## H_i in amorphous SnO$_2$, charge -1, as a hydroxyl whose O is bonded to Sn at 2.07 Å, Sn at 2.08 Å, with the next O 1.7 Å from H
DFT-r2SCAN results
remark: a learned potential made the glass; this method's wavenumbers just missed their lab check
harmonic O–H stretch wavenumber: 3103 1/cm
d(O–H): 0.996 Å
q$_{Bader}$(H): 0.64 e

## interstitial H in non-crystalline In-Y oxide of metal ratio In:Y = 5:1, charge -1, as a hydroxyl whose O is bonded to In at 2.25 Å, Y at 2.31 Å, In at 2.62 Å, with the next O 2.72 Å from H
DFT-r2SCAN results
remark: a learned potential made the glass; this method's wavenumbers just missed their lab check
harmonic O–H stretch wavenumber: 3769 1/cm
d(O–H): 0.965 Å
q$_{Bader}$(H): 0.57 e

## interstitial H in amorphous In-Mg oxide (In:Mg = 5:1), charge +1, as a hydroxyl whose O is bonded to Mg at 2.08 Å, In at 2.20 Å, In at 2.47 Å, with the next O 2.3 Å from H
DFT-r2SCAN results
remark: a learned potential made the glass; this method's wavenumbers just missed their lab check
harmonic O–H stretch wavenumber: 3659 1/cm
d(O–H): 0.970 Å
q$_{Bader}$(H): 0.59 e

## interstitial H in non-crystalline Sn-Zn oxide of metal ratio Sn:Zn = 1:2, charge -1, as a hydroxyl whose O is bonded to Zn at 1.94 Å, Zn at 1.95 Å, with the next O 1.65 Å from H
DFT-r2SCAN results
remark: a learned potential made the glass; this method's wavenumbers just missed their lab check
harmonic O–H stretch wavenumber: 3281 1/cm
d(O–H): 0.984 Å
q$_{Bader}$(H): 0.62 e